{"compound": "monoclinic Na2NiPbO4", "space_group": "P2/m", "method": "LDA+U", "largest single-site spin moment (m_max) [Bohr magnetons]": 1.678}
{"compound": "tetragonal GdTe2(100)", "space_group": "P4/nmm", "system": "8.8 Å thick film", "method": "PBEsol+SOC", "largest single-site spin moment (m_max) [Bohr magnetons]": 6.720, "maximum magnitude of the site-projected orbital moment [Bohr magnetons]": 0.091}
{"compound": "tetragonal VSnO4", "space_group": "I41md", "method": "r²SCAN", "largest single-site spin moment (m_max) [Bohr magnetons]": 0.895}
{"compound": "rhombohedral LaGaO3", "system": "Ta_La center, sublattice concentration 1/8", "method": "r2SCAN+rVV10", "remark": "doubtful: the result may have an error that comes from the set-up or the analysis", "largest single-site spin moment (m_max) [Bohr magnetons]": 0.975}